First-principles data

compound & theory & remark & thermochemical threshold energy at 0 K [eV] \\
\hline
gas-phase ion-pair formation e⁻ + MoCpMe(CO) → MoMe(CO)⁺ + Cp⁻ + e⁻ & PBE0-D3(BJ)//ωB97X-D3(BJ) & not checked against measurements; a ground state's spin is unsure & 8.99 \\
dissociation of an isolated TaCl$_2$Br molecule into TaCl$_2$ and Br⁻ upon capture of a free electron & ωB97M-V//ωB97X-D3(BJ) & not checked against measurements; a ground state's spin is unsure & 0.81 \\
RuF + H⁺ + 2e⁻ channel in the electron ionization of gas-phase RuHF & B2GP-PLYP-D3(BJ)//ωB97X-D3(BJ) & not checked against measurements; a ground state's spin is unsure & 16.21 \\
the gas-phase dissociative ionization e⁻ + TaO2F → TaO2⁺ + F + 2 e⁻ & B2GP-PLYP-D3(BJ)//ωB97X-D3(BJ) & not checked against measurements & 14.48 \\
reaction RhFCl(g) + e⁻ → RhCl⁺(g) + F(g) + 2e⁻ & CCSD(T)//ωB97X-D3(BJ) & not checked against measurements & 13.00 \\
the gas-phase dissociative electron attachment e⁻ + TiCl3(NSi2H6) → TiCl2(NSi2H6)⁻ + Cl & B2GP-PLYP-D3(BJ)//ωB97X-D3(BJ) & not checked against measurements & 2.53 \\
reaction AsFCl(g) + e⁻ → AsCl⁺(g) + F(g) + 2e⁻ & CCSD(T)//ωB97X-D3(BJ) & not checked against measurements & 13.29 \\
Ti(NH$_2$) + F⁺ + 2e⁻ channel in the electron ionization of gas-phase TiF(NH$_2$) & B2GP-PLYP-D3(BJ)//ωB97X-D3(BJ) & not checked against measurements & 23.89 \\